At the r²SCAN+rVV10 level, the reaction Ge-O + H2 → Ge-H + H-O of one molecule with one Ge-O bond in amorphous-phase GeO2 (after reaction at a typical 1.74 Å bond between the Ge under attack (4 O neighbors) and the leaving O (2 Ge neighbors, bond angle 126°)) (remark: a learned potential made the glass; reducing the cations instead may be far more favourable) shows a Bader charge on the attacked Ge atom of 2.23 e, a Bader charge of the leaving oxygen of -1.26 e, a Bader effective charge of the attacking H atom from the molecule of -0.31 e and a QTAIM charge of the transferred H atom of 0.66 e.